First-principles data

1. Co4Fe8V3O18(PO4)3 [C2]: r²SCAN+U bulk modulus 132 GPa
2. Bi4Pd3CoSc4 [P-43m]: r²SCAN+rVV10 bulk modulus 98 GPa
3. Fe8CaAs24 [Pm-3]: r²SCAN bulk modulus 107 GPa
4. CuNi2Fe [P4/mmm]: r²SCAN bulk modulus 195 GPa